Computed values

Ba₂NiI (P2₁/m, monoclinic), fixed Sr₂NiI cell / PBEsol / near-Fermi-level density of states (DOS, window half-width ≈ 0.2 eV): 0.777 states/eV per atom